nitrogen substituting for oxygen in amorphous indium gallium zinc oxide (In:Ga:Zn = 1:4:1), q = 0, bond distances in Å: N-Ga 1.88, N-Ga 1.94, N-In 2.15 | r2SCAN meta-GGA (remark: a learned potential made the glass) | q_Bader of that N: -1.14 e
N on O's site in amorphous In-Ga-Zn oxide (In:Ga:Zn = 3:2:1), charge 0, with N bonded to Ga at 2.03 Å, In at 2.12 Å, Ga at 2.15 Å, In at 2.19 Å | r2SCAN meta-GGA (remark: a learned potential made the glass) | q_Bader of that N: -1.19 e
one N atom replacing one O atom in a-InGaZnO4, charge 0, with N bonded to Ga at 1.91 Å, Ga at 1.95 Å, Zn at 2.08 Å, In at 2.32 Å | r2SCAN meta-GGA (remark: a learned potential made the glass) | q_Bader of that N: -1.26 e
N on O's site in amorphous In-Ga-Zn oxide (In:Ga:Zn = 2:1:3), charge 0, with N bonded to Ga at 1.84 Å, Zn at 1.89 Å, Zn at 1.95 Å | r2SCAN meta-GGA (remark: a learned potential made the glass) | q_Bader of that N: -1.13 e
N on O's site in amorphous In-Ga-Zn oxide (In:Ga:Zn = 3:1:1), charge 0, with N bonded to In at 2.14 Å, In at 2.23 Å, In at 2.28 Å, In at 2.60 Å | r2SCAN meta-GGA (remark: a learned potential made the glass) | q_Bader of that N: -1.21 e
nitrogen substituting for oxygen in amorphous indium gallium zinc oxide (In:Ga:Zn = 2:1:2), q = 0, bond distances in Å: N-Ga 1.87, N-Ga 1.89, N-Zn 1.95 | r2SCAN meta-GGA (remark: a learned potential made the glass) | q_Bader of that N: -1.20 e
nitrogen substituting for oxygen in amorphous indium gallium zinc oxide (In:Ga:Zn = 2:3:1), charge 0, with N bonded to Ga at 1.92 Å, Zn at 1.93 Å, Zn at 1.95 Å, In at 2.17 Å | r2SCAN meta-GGA (remark: a learned potential made the glass) | q_Bader of that N: -1.31 e
N on O's site in amorphous Ga2O3, charge 0, with N bonded to Ga at 1.89 Å, Ga at 1.92 Å, Ga at 1.92 Å | r2SCAN meta-GGA (remark: a learned potential made the glass) | q_Bader of that N: -1.18 e
nitrogen substituting for oxygen in amorphous indium gallium zinc oxide (In:Ga:Zn = 4:2:3), defect charge 0, three N–In bonds of 2.12, 2.15 and 2.20 Å | r2SCAN meta-GGA (remark: a learned potential made the glass) | q_Bader of that N: -1.13 e
N on O's site in amorphous Ga-Zn oxide (Ga:Zn = 1:1), charge 0, with N bonded to Ga at 1.89 Å, Zn at 1.91 Å, Ga at 1.92 Å | r2SCAN meta-GGA (remark: a learned potential made the glass) | q_Bader of that N: -1.14 e
N_O defect in a-In-Ga-O (In/Ga = 1/5), defect charge 0, three N–Ga bonds of 1.92, 1.94 and 1.99 Å | r2SCAN meta-GGA (remark: a learned potential made the glass) | q_Bader of that N: -1.25 e